crystal & symmetry & case & theory & computed band gap [eV] \\
\hline
La4AuAg2Ga & R-3m & - & hybrid DFT (HSE06) & 0.00 \\
(10$\bar{1}$0)-oriented trigonal V$_4$Cr$_2$Mn$_3$ surface & #164 & thickness t = 13.9 Å & DFT (PBEsol) & 0.00 \\
MgTaPt2 & - & (110) film, about 12 Å thick, with In for the outermost Mg & DFT (PBEsol) & 0.00 \\
InBr3 & C2/m & - & evGW0@PBEsol & 4.61 \\